formula	system	method	remark	result
interstitial oxygen near the interface between amorphous HfO2 and monolayer MoS2	0.4 Å into the monolayer MoS2 from interface 1, bonded to 3 Hf at charge +1, bonded to 3 Hf at charge -2	HSE06+D3(BJ)	one site in one model; a metastable level; its depth differs with its charge; this method missed its lab check; includes rebonding	vertical -1 → -2 transition level above the valence band maximum of monolayer MoS2 2.24 eV; Franck-Condon shift in the final state of the -1 → -2 charge transition 1.56 eV; configuration coordinate displacement ΔQ for the -1/-2 transition 8.6 amu^½ Å
interstitial oxygen near the interface between amorphous Al2O3 and monolayer MoS2	a-Al2O3 side, 5.5 Å from interface 1, nearest neighbors 2 Al and 1 O (q = +1), 3 Al (q = -2)	HSE06+D3(BJ)	one site in one model; the glass itself may hold the carrier; this method missed its lab check; includes rebonding	vertical +1 → 0 transition level above the valence band maximum of monolayer MoS2 1.92 eV; Franck-Condon shift in the final state of the +1 → 0 charge transition 1.80 eV; configuration coordinate displacement ΔQ for the +1/0 transition 5.3 amu^½ Å